Si (silicon) [Fd3̄m], Si-site Sb at the (111) ESF, charge 0, with its carrier, as in a heavily doped crystal by PBEsol on rescaled r2SCAN geometries (VASP) (remark: not checked against measurements) => E_seg at the site nearest the fault plane, negative for binding 0.003 eV, minimum segregation energy among sites near the fault, negative if attractive -0.035 eV